Q: What does r2SCAN+rVV10 give for H adsorbed on clean Si(100)-p(2×2) with tilted dimers, 5.1 atoms/nm² (surface area of 1.18 nm² per cell) (remark: from a provisional projection)?
A: The pre-modification mean ICOHP of the Si-Si back bonds that survive, at surface Si that becomes bonded to 1 added H is -5.59 eV and the ICOHP_avg,after of retained Si–Si back bonds for surface Si coordinated by 1 added H is -5.35 eV.